Calculated properties

compound  case  method  remark  result
(0001) Al0.25Ga0.75N capped with Al2O3  Al atom (bonded to 3 N at 1.87 to 1.88 Å and 1 S at 2.25 Å; bonded to the added S; 1.7 Å into the Al0.25Ga0.75N from the interface at the N face (000-1) of Al0.25Ga0.75N) at an N dangling bond (backed by three Al) with S in place of the N (charge 0; 0.7 Å into the Al0.25Ga0.75N from the interface at the N face (000-1) of Al0.25Ga0.75N) in a stack  PBEsol ΔSCF on HSE06 geometries  atoms' shifts narrowly missed their lab check; one small model of the interface; the glass has partly ordered; the frozen core made Al's shifts 12% off in test molecules  ΔBE (Al 2p, same atom, with defect minus without) -0.03 eV; initial-state component of the Al 2p CLS vs. the same atom in the defect-free cell 0.09 eV; contribution of final-state screening to the aluminum 2p XPS shift compared with the same atom without the defect -0.12 eV
a-Al2O3 on (-201)-oriented β-Ga2O3  Al atom (bonded to 6 O at 1.91 to 2.14 Å; 3.5 Å from the defect's centre; 4.6 Å into the amorphous Al2O3 from the other interface) at interstitial H (charge +1; 4.5 Å into the amorphous Al2O3 from the interface) in a stack  HSE06 ΔSCF  atoms' shifts narrowly missed their lab check; one small model of the interface; the glass has partly ordered; includes a wider rearrangement of the stack; the frozen core made Al's shifts 12% off in test molecules  ΔBE (Al 2p, same atom, with defect minus without) 0.66 eV